DFT results

[r2SCAN meta-GGA] beta-Ga2O3 (C2/m, no. 12), Ti replacing Ga, on the Ga site with 6 O neighbours at a mean 2.00 Å, net spin 0 μB at charge +1 and 1 μB at charge 0 (remark: the host also self-traps holes; such values missed their lab check): 0 K emission peak width (FWHM) for capture of a VBM hole by the 0 charge state = 0.55 eV
[r2SCAN meta-GGA] GaAs (F-43m, no. 216), Au_Ga at the Ga core of the 30° Shockley partial dislocation, Burgers vector 1/6⟨112⟩, line along ⟨110⟩, glide plane (111), core structure: glide set, with its core atoms paired along the line, one defect per 16.0 Å of line: nearest-neighbor distance of Au in bulk, q = -1 = 2.49 Å, Löwdin atomic charge on Au in the bulk (q = -1) = 0.67 e, local magnetic moment of Au in the bulk host, charge state -1 (Hirshfeld partitioning) = 0.20 μB
[r2SCAN meta-GGA] Ag (Fm-3m), Mn migration by the vacancy mechanism, path: the lowest for long-range travel, on Ag's site, paired with a vacancy of Ag (remark: a rival form or path lies close; the same calculation in PBEsol missed its lab check): activation volume for migration (positive when the barrier increases with pressure) = 3.3 Å³, lowest slope of migration energy vs. tensile biaxial strain in the (111) plane among hop orientations = -28 meV/%, dE_m/dε for in-plane biaxial strain, (111) plane (ε > 0 in tension, max. over orientations) = -18 meV/%, min. dE_m/dε over orientations (uniaxial stress ∥ [100], tensile ε > 0) = -51 meV/%, maximum strain derivative of the migration barrier over orientations, uniaxial stress along [100] (tensile strain positive) = 21 meV/%
[DFT (PBEsol)] low-cristobalite SiO2(101) (single-silanol coverage: 4.9 nm⁻²), band of the Si-O stretch of O bonded to Mg and Si (one mode per cell) at the reacting site after the step O-SiMe3* + MgCp2 → O-Mg(C5H5)* + Si(C5H5)Me3 (earlier: SiMe3(NMe2) binds at O-H and loses NMe2 as HNMe2), 1.6 nm² cell (remark: the product may have lower forms): average length of the bonds undergoing the stretching vibration = 1.602 Å
[optB88-vdW//rev-vdW-DF2] the reaction IrF* → Ir* + F* on Ir(111) precovered with 23.3 B per nm², 1.03 nm² cell (remark: this method puts whole depositions too far uphill; the surface itself rearranges; the search may have missed a lower arrangement of the layer): reaction energy at infinite separation of the adsorbed species = -1.11 eV
[rev-vdW-DF2 on r²SCAN+rVV10 geometries] isolated Ga atom on substrate-free 1T-ZrS2 single layer with a cross-layer S vacancy pair on nearest-neighbour top and bottom sites (remark: the same calculation in r2SCAN+rVV10 missed its lab check; the empty opening is metastable): E_b at the lowest-energy site, relative to the free atom (positive = bound) = 2.33 eV, lowest-energy-site energy with respect to an adatom on the pristine monolayer = 0.19 eV
[LAK on r²SCAN geometries] ZnO (P63mc) with Bi on 6.25% of the Zn sites (2.6×10²¹ cm⁻³), periodic array of neutral dopants, at the undoped r2SCAN lattice, no spin-orbit coupling (remark: not checked against measurements): energy shift upon doping of the lowest component of the split valence band maximum = -0.576 eV, spectral weight carried by the lowest component of the split valence band maximum = 11 %, dopant-induced energy shift of the second-lowest-lying state split from the valence-band edge = 0.055 eV, weight of the second-lowest split VBM level in the spectral function = 75 %
[RPBE on r²SCAN+rVV10 geometries] one Na atom on free-standing monolayer 1H-MoS2 with two S vacancies, one in each face and as close as they can be, at 6% biaxial tension (remark: not checked against measurements; the highest hop lies on one face, not in the crossing): barrier to cross the sheet from its landing position = 1.62 eV
[HSE06 hybrid DFT] 4H-SiC, N replacing C next to Be replacing Si, 4H polytype, charge 0, spin 1/2, on the hexagonal site of C and the hexagonal site of Si, about Cs symmetry, nucleus: C with 4 Si at 1.88 to 1.89 Å, 2.98 Å from the atom with the most spin: A_iso(¹³C) = 8.49 MHz, anisotropic ¹³C HFC A_aniso (A∥ = A_iso + 2A_aniso) = 4.19 MHz, ∫(ρ↑ − ρ↓) dV over the atom's Voronoi cell = 0.037 electrons, s-projected spin magnetization within the atom's PAW sphere = 0.002 electrons, p-projected spin magnetization within the atom's PAW sphere = 0.022 electrons
[rev-vdW-DF2] reaction Co(Me-amd)2* → Co(CH3NC(CH3)NCH2)(Me-amd)* + H* on Co/Si-terminated CoSi(100) precovered with 2.6 N(CH3)2 per nm², 1.56 nm² cell, Me-amd: N,N'-dimethylacetamidinate (remark: this method missed its lab check on clean surfaces' barriers): activation energy from the adsorbed reactant = 1.03 eV, transition-state energy referenced to the vapour-phase reactant = -1.69 eV
[r²SCAN-D4/SMD//B3LYP-D4 with no outer waters] aqueous-phase redox equilibrium [GeCl3(OH)2]⁻ + 2 e⁻ + 2 H⁺ ⇌ [GeCl3]⁻ + 2 H2O (remark: the same calculation in ωB97M-V/SMD missed its lab check; the method's mean absolute error on like measurements is 0.26 V): standard reduction potential on the SHE scale = 0.03 V
[r²SCAN+rVV10] a shorted capacitor of wurtzite Zn0.67Mg0.33O (0001) between Pd(111) electrodes, 8 cation planes thick, ordered alloy with zigzag chains of the rarer cation, fcc Pd strained to fit the film, abrupt single-domain model, planes counted from the interface that the polarization points away from (remark: not checked against measurements): average cation Bader charge in cation layer 1 = 1.41 e, average cation Bader charge in cation layer 2 = 1.41 e, average cation Bader charge in cation layer 3 = 1.41 e, average cation Bader charge in cation layer 4 = 1.41 e, average cation Bader charge in cation layer 5 = 1.41 e, average cation Bader charge in cation layer 6 = 1.41 e
[PBEsol on r²SCAN geometries] TiSi2 (Cmcm, no. 63), Ge diffusion by exchange with a vacancy, on Si's site, paired with a vacancy of Si, axes a < c < b (remark: not checked against measurements): solute–vacancy binding energy (positive = attractive) = 0.24 eV
[HSE06 hybrid DFT] HfZrO4 (Pc, no. 7), W replacing Hf next to Mg replacing Hf, polar orthorhombic phase, Hf and Zr in alternate (001) planes, charge -2, spin 1, about C1 symmetry, nucleus: O with 1 W at 2.09 Å, 2 Zr at 2.16 to 2.25 Å and 1 Hf at 2.24 Å, 2.09 Å from the atom with the most spin (remark: the sign means little, as η is near 1): ¹⁷O quadrupole coupling constant = 1.52 MHz, asymmetry parameter of the electric-field-gradient (EFG) tensor = 0.90
[RPBE//rev-vdW-DF2] dissociation of adsorbed TaNI3 into adsorbed TaI3 and adsorbed N on the N-terminated (10-11) surface of ε-TaN: activation energy from the adsorbed reactant = 2.65 eV
[PBEsol on HSE06 geometries] α-Al2O3, Si replacing Al next to Ge replacing Al, charge -1, spin 1/2, about C3 symmetry, nucleus: Al with 6 O at 1.81 to 1.99 Å, 4.09 Å from the atom with the most spin, mean of 3 alike (remark: this charge is never the stable one; the isotropic part lacks core polarization): ²⁷Al Fermi contact coupling A_iso = 2.18 MHz, ²⁷Al dipolar hyperfine coupling b (A_∥ = a_iso + 2b) = 0.32 MHz
[HSE06 hybrid DFT] a Ga vacancy near the interface of Al2O3 on As-terminated In0.5Ga0.5As(001), 8.3 Å into the In0.5Ga0.5As from interface 1, the upper As-terminated (001) face of In0.5Ga0.5As against Al2O3, at a site bonded to 4 As (remark: one site in one model; a metastable level; not converged with the cell's size; a broken-symmetry spin state; this method missed its lab check): defect transition level (-1/-2) above E_V of In0.5Ga0.5As = 0.15 eV, E_C − E_t (-1/-2, In0.5Ga0.5As) = 0.37 eV, ε(-1/-2) − E_VBM, a-Al2O3 = 4.21 eV, separation between the amorphous Al2O3 conduction-band edge and the -1/-2 trap level, E_C − E_t = 1.23 eV
[ωB97M-V/SMD//B3LYP-D4] aqueous H2O2/F⁻ oxidation of the Ge-H bond of GeH3-H, 3 further explicit waters, etchant at 1 mol/L, its parts already together, one-step oxidation (remark: this method missed its lab check; the change with temperature is unreliable; probably too high, as this functional overestimates saddles with a long O-O bond; ωB97M-V's barriers for Ge and SiGe are far above those from measured etch rates): overall free-energy barrier ΔG‡ (80 °C, largest climb from the reactants or any earlier minimum) = 172.4 kJ mol⁻¹, base-10 logarithm of the per-bond Eyring rate in s⁻¹ at 80 °C and a pre-associated etchant concentration of 1 mol L⁻¹ = -12.6
[HSE06 on r²SCAN geometries] amorphous oxide of In and Zn in the atomic ratio 1:1, Zn atom (bonded to 4 O; 2.84 Å from the defect) at interstitial H (charge -1; as H on metal; nearest metals Zn at 1.6 Å, In at 2.0 Å, In at 2.7 Å, Zn at 2.7 Å and Zn at 2.8 Å) (remark: such values missed their lab check; a learned potential made the glass; usually not the lowest form at this charge; includes a lasting rearrangement of the glass): ⁶⁷Zn C_Q = 22.9 MHz
[r²SCAN+rVV10] unpassivated Ge(111)-2×2 surface with germanium adatoms, reaction PH2C(CH3)3(g) → PHC(CH3)3* + H* (dissociative adsorption; PHC(CH3)3 goes to the Ge rest atom and H to the Ge adatom) at an adatom and the nearest rest atom (bare Ge and bare Ge), 1.66 nm² cell (remark: this method missed its lab check on barriers): activation energy from the adsorbed state = 0.46 eV, E_TS relative to separated reactants = -0.37 eV, reverse activation barrier E_a(rev) = 0.70 eV, energetic span of the reaction path (largest rise from any state to a later one) = 0.46 eV
[r²SCAN+rVV10] HBr on clean β-Si3N4(10-10), coverage 0.76 per nm², intact (remark: at best metastable, as a reacted form is lower in r2SCAN+rVV10): energy cost of deforming the surface to its adsorbed geometry = 0.22 eV, molecular deformation energy on adsorption = 0.01 eV, interaction energy (E_int) of the distorted fragments, adsorbate and surface = -0.93 eV, nonlocal dispersion contribution to the adsorption energy = -0.15 eV, ΔZPE of adsorption = 0.05 eV, harmonic wavenumber of the highest-frequency adsorbate mode = 2437 cm^-1
[rev-vdW-DF2] Si2H6(a) → SiH3SiH2(a) + H(a) on Si-terminated Mo3Si(110) predosed to a coverage of 7.4 Br atoms/nm², 1.35 nm² cell (remark: this method missed its lab check on clean surfaces' barriers; the layer rearranges into a higher form than its reference, and a lower one may exist): activation energy from the adsorbed reactant = 0.90 eV, transition-state energy referenced to the vapour-phase reactant = 0.60 eV
[LAK on r²SCAN geometries] amorphous oxide of In and Ga in the atomic ratio 1:5, O atom (bonded to 3 Ga; 3.87 Å from the defect) at interstitial H (charge -1; as H on metal; nearest metals Ga at 1.6 Å, Ga at 2.3 Å, Ga at 2.4 Å, Ga at 2.9 Å and In at 3.2 Å) (remark: such values missed their lab check; a learned potential made the glass; usually not the lowest form at this charge): ¹⁷O NMR quadrupolar coupling parameter C_Q = 6.23 MHz
[LC-ωPBE-D3(BJ)/SMD//B3LYP-D4] In-Sb bond oxidation in an aqueous medium with H2O2 as the oxidizing agent (InSb represented by an InCl2(H2O)-SbH2 cluster), 3 further explicit waters, etchant at 1 mol/L, a second alternative to the lowest path found, multistep oxidation (remark: this method missed its lab check; rough, as a constrained structure stands in for a saddle; a closed shell was kept, though an open one is lower; the metal has fewer neighbors than in many solids, so may react far more easily than its film; the metal may hold too few waters; ωB97M-V's barriers on metals are below measured ones): overall free-energy barrier ΔG‡ (25 °C, largest climb from the reactants or any earlier minimum) = 153.9 kJ mol⁻¹
[r2SCAN meta-GGA] amorphous In-Ga-Zn oxide (In:Ga:Zn = 1:4:1), Zn atom (neighbours O at 1.95, 1.97, 2.03 and 2.07 Å; nearest metal Zn at 2.93 Å; 5.41 Å from the defect) at an O vacancy holding one H (charge 0; as H on metal; the missing O was bonded to 1 In and 2 Ga; nearest metals Ga at 1.7 Å, In at 2.2 Å, Ga at 2.9 Å, Ga at 3.2 Å and Ga at 3.6 Å) (remark: not checked against measurements; a learned potential made the glass; it may ionize in a larger cell; the isotropic part lacks core polarization; this form is never the stable one in HSE06): Fermi contact term a_iso for ⁶⁷Zn = 28.2 MHz, ⁶⁷Zn hyperfine principal value (smallest in magnitude) = 25.7 MHz, ⁶⁷Zn hyperfine tensor eigenvalue of second-largest magnitude = 27.0 MHz, principal ⁶⁷Zn HFCC (largest in magnitude) = 32.0 MHz
[optB88-vdW//rev-vdW-DF2] the reaction Ru(dmbd)(CO)3* → Ru(dmbd)(CO)2* + CO* on Ru(10-15) precovered with 1.2 dmbd per nm², 1.69 nm² cell, dmbd: 2,3-dimethylbutadiene (remark: the same calculation in rev-vdW-DF2 missed its lab check on clean surfaces' barriers; an adsorbed state may be short-lived; only an estimate, as no saddle converged): activation energy from the adsorbed reactant = 0.21 eV
[rev-vdW-DF2] otherwise H-covered Si(111), band of the rock of SiH3 bonded to Si (mixed with the motion of the slab's own bonds; 4 modes per cell) at the reacting site after the step Si2H6(g) → SiH3* + SiH3* (at two neighbouring top atoms (bare Si and bare Si)), 1.2 nm² cell (remark: the product may have lower forms): harmonic vibrational frequency (intensity-weighted average) = 503 cm^-1
[HSE06 on r²SCAN+rVV10 geometries] polar orthorhombic (Pca21) HfO2 with S on 6.25% of the anion sites, stress-free, Hf32O60S4 cell, uniform polarization reversal with oxygen crossing the cation planes, through Pbcm: calculated energy band gap (at the transition state) = 4.0 eV
[HSE06-D3(BJ)//r²SCAN+rVV10] bare anatase TiO2(101) surface, reaction Ti* + SiBr4(g) → [1 Si in Ti's place]* + TiBr4(g) at a top Ti atom (originally bonded to 5 O), 1.55 nm² cell (remark: not checked against measurements): conversion-step reaction energy (negative = exothermic) = -0.04 eV
[r2SCAN meta-GGA] cubic Sc2O3, Au diffusing interstitially, path: the lowest for long-range travel, charge +1 (remark: a rival form or path lies close; it may have changed its form; not checked against measurements): migration energy at +2% biaxial strain in the (001) plane for the most favorable orientation = 1.080 eV
[r2SCAN meta-GGA] wurtzite GaN (P63mc), Al on Ga's site next to a vacancy of N, net spin 1 μB at charge +2 and 0 μB at charge +1 (remark: one charge is never the lowest (negative U); the pair isn't bound at some charges; one charge would lose its carrier to a band; such energies were too low in their lab check): vertical transition energy for radiative electron capture, initial charge state +2 = 1.56 eV, vertical excitation energy from the VBM to the defect level, initial charge state +2 = 0.80 eV
[HSE06-D3(BJ)//r²SCAN+rVV10] (0001) surface of InN, hydrogen-terminated away from the reaction site, reaction NH3(g) + Cl* → NH2* + HCl(g) (exchange with a surface group; the molecule's H atom bonds to the surface group's Cl atom, and the rest of the molecule stays on the surface) at a surface In atom, H on three top atoms in four, a neighbouring In bears H, 1.30 nm² cell (remark: not checked against measurements): adsorption energy before reaction (negative if bound) = -1.83 eV, reaction energy after desorption of the gaseous product, relative to the separated reactants = 0.85 eV